dissociation of adsorbed HI into adsorbed H and I on Mo(110) with 1.8 preadsorbed CH2CHCHCH2 per nm², supercell area of 1.12 nm² by harmonic transition-state theory on rev-vdW-DF2 (remark: this method missed its lab check on clean surfaces' barriers; the layer has a lower arrangement that the search missed; any barrier to entering the layer is left out; the saddle is mainly another motion than the bond's breaking) => log10 of the reactive uptake coefficient at 300 °C, excluding site blocking by the layer 0.0